Formula, Space group, System, experiment, Method, Result
tetragonal TiNb6C, I4/mmm, -, -, r2SCAN+rVV10, density 7.86 g/cm³; ΔE vs. competing phases 105 meV/atom; atomisation energy per atom 6.81 eV atom⁻¹; DOS at the Fermi level 1.04 per eV per atom
UHfTa2C4, R-3m, -, -, PBE, density 13.95 g/cm³; ΔE vs. competing phases -3 meV/atom; atomisation energy per atom 8.20 eV atom⁻¹; DOS at the Fermi level 0.56 per eV per atom
tetragonal Fe2NiP, I-4, -, -, PBE, density 7.42 g/cm³; ΔE vs. competing phases 44 meV/atom; atomisation energy per atom 4.86 eV atom⁻¹; DOS at the Fermi level 0.75 per eV per atom
Ge2TeSe, P63mc, -, -, r2SCAN+D4, density 5.55 g/cm³
rhodium sesquioxide(II), -, -, "density = 8.28 g/cm³ (high-pressure orthorhombic, directly measured density)", r2SCAN, density 8.31 g/cm³; ΔE vs. competing phases -33 meV/atom; atomisation energy per atom 4.77 eV atom⁻¹
monoclinic CsBaAsS4, P21/m, -, -, PBE, density 3.35 g/cm³; ΔE vs. competing phases -55 meV/atom; atomisation energy per atom 3.62 eV atom⁻¹
rhombohedral Bi2SF4, R-3m, -, -, r2SCAN+rVV10, density 8.39 g/cm³; ΔE vs. competing phases 61 meV/atom; atomisation energy per atom 3.76 eV atom⁻¹
hexagonal GdNiSb, P63/mmc, -, -, r2SCAN, density 8.68 g/cm³; ΔE vs. competing phases 66 meV/atom; atomisation energy per atom 4.62 eV atom⁻¹; DOS at the Fermi level 0.32 per eV per atom
tetragonal RbMgSb, P4/nmm, -, -, PBE, density 3.68 g/cm³; ΔE vs. competing phases -105 meV/atom; atomisation energy per atom 2.24 eV atom⁻¹
tetragonal ThNiC, P42/mmc, -, -, r2SCAN, density 10.05 g/cm³; ΔE vs. competing phases 42 meV/atom; atomisation energy per atom 6.46 eV atom⁻¹; DOS at the Fermi level 0.68 per eV per atom
monoclinic NaMgMn(PO4)2, Cm, -, -, r2SCAN+U, density 3.38 g/cm³; ΔE vs. competing phases 31 meV/atom
Rb2LiScI6, Fm-3m, -, -, r2SCAN+rVV10, density 4.22 g/cm³; ΔE vs. competing phases 26 meV/atom; atomisation energy per atom 3.14 eV atom⁻¹
tetragonal MgHf2Rh5B2, P4/mbm, -, -, PBE, density 11.04 g/cm³; ΔE vs. competing phases 24 meV/atom; atomisation energy per atom 6.34 eV atom⁻¹; DOS at the Fermi level 0.27 per eV per atom
hexagonal Re2Be3B, P63/mmc, -, -, r2SCAN, density 12.14 g/cm³; ΔE vs. competing phases 186 meV/atom; atomisation energy per atom 5.68 eV atom⁻¹; DOS at the Fermi level 0.33 per eV per atom
SrB2O4, C2, -, -, PBE, density 3.23 g/cm³; ΔE vs. competing phases 6 meV/atom; atomisation energy per atom 6.51 eV atom⁻¹
orthorhombic Rb2AuAlC6, Pmm2, -, -, r2SCAN, density 3.59 g/cm³; ΔE vs. competing phases 368 meV/atom; atomisation energy per atom 5.20 eV atom⁻¹
CsScS2, P63/mmc, -, -, r2SCAN+rVV10, density 3.95 g/cm³; ΔE vs. competing phases -33 meV/atom; atomisation energy per atom 4.80 eV atom⁻¹
tetragonal Ca2Mg2As2O, I4/mmm, -, -, r2SCAN+rVV10, density 3.72 g/cm³; ΔE vs. competing phases 6 meV/atom; atomisation energy per atom 4.20 eV atom⁻¹
cubic CeIr6Sb, Fm-3m, -, -, r2SCAN, density 18.27 g/cm³; ΔE vs. competing phases 209 meV/atom; atomisation energy per atom 6.36 eV atom⁻¹; DOS at the Fermi level 0.42 per eV per atom
monoclinic ScTh2Te7, P21/m, NSP calculation, -, r2SCAN+rVV10, density 7.31 g/cm³; atomisation energy per atom 4.68 eV atom⁻¹; DOS at the Fermi level 0.13 per eV per atom
Fe2Ge3As3, C2, -, -, r2SCAN, density 5.48 g/cm³; atomisation energy per atom 3.58 eV atom⁻¹
orthorhombic Rb4BaCdO4, Cmc21, -, -, r2SCAN, density 4.37 g/cm³; ΔE vs. competing phases 55 meV/atom; atomisation energy per atom 3.20 eV atom⁻¹
NaSr2IO6, P21/c, -, -, r2SCAN, density 5.17 g/cm³; ΔE vs. competing phases -57 meV/atom; atomisation energy per atom 4.30 eV atom⁻¹
rhombohedral KTaWO6, R3, -, -, r2SCAN, density 5.65 g/cm³; ΔE vs. competing phases 69 meV/atom; atomisation energy per atom 6.38 eV atom⁻¹
monoclinic MnFeOF4, C2/c, -, -, r2SCAN+U, density 4.10 g/cm³; ΔE vs. competing phases 49 meV/atom
triclinic PaXeF9, P-1, -, -, r2SCAN+D4, density 5.06 g/cm³
tetragonal CaLa2Os2Be2, I4/mmm, -, -, r2SCAN+rVV10, density 7.04 g/cm³; atomisation energy per atom 5.19 eV atom⁻¹; DOS at the Fermi level 0.57 per eV per atom
orthorhombic CaCu5As3, Cmcm, -, -, r2SCAN+rVV10, density 6.76 g/cm³; ΔE vs. competing phases 22 meV/atom; atomisation energy per atom 3.87 eV atom⁻¹; DOS at the Fermi level 0.33 per eV per atom
ThUSb2As2, I4/mmm, -, -, r2SCAN+rVV10, density 9.33 g/cm³; ΔE vs. competing phases 25 meV/atom; atomisation energy per atom 4.95 eV atom⁻¹; DOS at the Fermi level 0.26 per eV per atom
monoclinic NdSBr, P21/c, -, "density = 5.1 g/cm³ (monoclinic, X-ray density)", PBE, density 4.86 g/cm³; ΔE vs. competing phases -19 meV/atom
hexagonal BaCuP, P63/mmc, -, -, r2SCAN, density 5.50 g/cm³; ΔE vs. competing phases -59 meV/atom; atomisation energy per atom 3.99 eV atom⁻¹; DOS at the Fermi level 0.11 per eV per atom
Fe5B2, C2/c, -, -, r2SCAN, density 7.31 g/cm³; ΔE vs. competing phases 63 meV/atom; atomisation energy per atom 5.25 eV atom⁻¹; DOS at the Fermi level 0.46 per eV per atom